DFT results

Bi11 Sb1 (#6) was studied in r2SCAN+D4, where its theoretical ΔE (lowest direct gap − fundamental gap, free-standing 1L) equals 0.00 eV, its single-layer E_vac − E_VBM (E_vac − EF for a metal) equals 4.34 eV, its ΔE_vac across an isolated layer equals 0.10 eV, its theoretical band gap increase from bulk to freestanding monolayer equals 0.96 eV and its net sheet magnetisation of a free-standing layer equals 0 μB per nm².

Within r2SCAN+rVV10, Cs1 O1 Rb1 (#12) (orbitals: Cs O Rb) is found to have a theoretical ΔE (lowest direct gap − fundamental gap, free-standing 1L) of 0.01 eV, a single-layer E_vac − E_VBM (E_vac − EF for a metal) of 1.61 eV, a ΔE_vac across an isolated layer of 0.00 eV, a theoretical band gap increase from bulk to freestanding monolayer of -0.67 eV and a net sheet magnetisation of a free-standing layer of 0 μB per nm².